## Li2Ca6Sc4O11 (space group R-3m, rhombohedral)
r2SCAN meta-GGA results
remark: the magnetic order is undecided
maximum local magnetic moment: 0.10 Bohr magnetons
μ_0M_s: 0.04 T
magnitude of the spin polarisation of the Fermi-level density of states: 3 %

## (0001) Tl3TaS2 surface (space group P-6m2, hexagonal)
r²SCAN+rVV10 results
surface formation energy: 0.32 J/m2